DFT results

compound & system & theory & remark & O 1s binding energy shift without final-state effects, relative to the O average in the defect-free film [eV] & ΔE$_B$(O 1s, initial state) with respect to the same site in the defect-free cell [eV] \\
\hline
a-InGaZnO$_4$ obtained at a quenching rate of 270 K ps⁻¹ & O atom (bonded to 2 In and 1 Zn; 3.36 Å from the defect) at an O vacancy (charge 0; the missing O was bonded to 1 In, 1 Ga and 2 Zn; nearest metals Zn at 1.8 Å, Ga at 1.9 Å, In at 2.0 Å, Zn at 2.5 Å and Zn at 3.7 Å) & r2SCAN & not checked against measurements; a learned potential made the glass; with the core hole its sign may differ & 0.24 & 0.16 \\
a-InGaZnO (In:Ga:Zn = 2:1:1) & O atom (bonded to 2 In, 1 Ga and 1 Zn; 3.85 Å from the defect) at interstitial H (charge -1; as H on metal; nearest metals In at 1.8 Å, Ga at 2.4 Å, In at 2.6 Å, In at 3.2 Å and Zn at 3.4 Å) & r2SCAN & not checked against measurements; a learned potential made the glass; usually not the lowest form at this charge; includes a lasting rearrangement of the glass; without the cell's charged background, about 0.2 eV higher per unit of positive charge; with the core hole its sign may differ & 0.33 & 0.05 \\
a-InGaZnO (In:Ga:Zn = 2:2:1) & O atom (bonded to 1 In, 1 Ga and 1 Zn; 2.74 Å from the defect) at interstitial H (charge +1; as a hydroxyl; nearest metals Ga at 2.3 Å, Ga at 2.5 Å, Zn at 2.6 Å, In at 2.7 Å and Zn at 3.2 Å) & r2SCAN & not checked against measurements; a learned potential made the glass; without the cell's charged background, about 0.2 eV higher per unit of positive charge; with the core hole its sign may differ & -0.31 & 0.09 \\
a-InGaZnO (In:Ga:Zn = 5:1:6) & O atom (bonded to 1 In and 3 Zn; 3.04 Å from the defect) at interstitial H (charge -1; as a hydroxyl; nearest metals Zn at 2.4 Å, Zn at 2.5 Å, Zn at 2.5 Å, Ga at 2.7 Å and In at 2.8 Å) & r2SCAN & not checked against measurements; a learned potential made the glass; it may ionize in a larger cell; metals trap two of the electrons, and in HSE06 such forms are almost never as stable as charge +1; includes a lasting rearrangement of the glass; without the cell's charged background, about 0.2 eV higher per unit of positive charge; with the core hole its sign may differ & -0.04 & -0.47 \\
a-InGaZnO (In:Ga:Zn = 2:3:1) & O atom (bonded to 2 In and 2 Ga; 2.80 Å from the defect) at an O vacancy (charge +2; the missing O was bonded to 1 In and 2 Ga; nearest metals In at 2.2 Å, Ga at 2.2 Å, Ga at 2.3 Å, In at 3.4 Å and Zn at 3.4 Å) & r2SCAN & not checked against measurements; a learned potential made the glass; without the cell's charged background, about 0.2 eV higher per unit of positive charge; with the core hole its sign may differ & 0.78 & 0.58 \\
amorphous In-Ga-Zn oxide (In:Ga:Zn = 1:1:2) & O atom (bonded to 1 Ga and 2 Zn; 3.97 Å from the defect) at interstitial H (charge +1; as a hydroxyl; nearest metals Ga at 2.4 Å, Zn at 2.6 Å, Zn at 2.8 Å, Ga at 2.8 Å and In at 3.0 Å) & r2SCAN & not checked against measurements; a learned potential made the glass; without the cell's charged background, about 0.2 eV higher per unit of positive charge; with the core hole its sign may differ & 0.12 & 0.15 \\
a-InGaZnO (In:Ga:Zn = 1:2:1) & O atom (bonded to 2 Ga and 1 Zn; 3.22 Å from the defect) at an O vacancy (charge +2; the missing O was bonded to 3 Ga; nearest metals Ga at 2.5 Å, Ga at 2.6 Å, Ga at 2.8 Å, Zn at 3.5 Å and Ga at 3.6 Å) & r2SCAN & not checked against measurements; a learned potential made the glass; includes a lasting rearrangement of the glass; without the cell's charged background, about 0.2 eV higher per unit of positive charge; with the core hole its sign may differ & 0.45 & 0.30 \\
amorphous In2O3 & O atom (bonded to 4 In; 3.57 Å from the defect) at an O vacancy (charge +2; the missing O was bonded to 4 In; nearest metals In at 1.9 Å, In at 2.3 Å, In at 2.6 Å, In at 2.8 Å and In at 3.0 Å) & r2SCAN & not checked against measurements; a learned potential made the glass; without the cell's charged background, about 0.2 eV higher per unit of positive charge; with the core hole its sign may differ & 0.02 & 0.08 \\